## amorphous In2O3, In atom (bonded to 6 O at 2.09 to 2.41 Å), defect-free, quenched sample 4
DFT (r2SCAN) results
remark: such values missed their lab check, which had only other elements; a learned potential made the glass
quadrupole coupling C_Q of ¹¹⁵In: -319 MHz
field-gradient asymmetry η: 0.48

## non-crystalline AlF3, reaction Al* + 3 F* + 3 Ga(NMe2)3(g) → Al vacancy + Al(NMe2)3(g) + 3 GaF(NMe2)2(g) at a top Al atom (originally bonded to 5 F), 1.39 nm² supercell
rev-vdW-DF2//r2SCAN+rVV10 results
remark: r2SCAN+rVV10 missed its lab check on which materials etch; one site of one small amorphous model
overall reaction energy per atom removed: 4.63 eV

## low quartz (SiO2), Sn_{Si}-As_{Si} complex, charge +1, atom: Sn with 4 O at 1.89 to 2.00 Å, part of the defect
PBEsol ΔSCF on r2SCAN geometries results
remark: such values missed their lab check, which had only other elements
core-level Sn 3d binding-energy shift (relative to Sn on Si's site at charge 0): 1.11 eV

## N2H4(ads) on Ru(0001) with an initial EtCp coverage of 1.9 per nm², supercell area of 1.59 nm²
rev-vdW-DF2 results
shortest bond from adsorbate N to surface Ru: 2.20 Å
N-H bond length within the adsorbate: 1.03 Å
N-N bond length within the adsorbate: 1.47 Å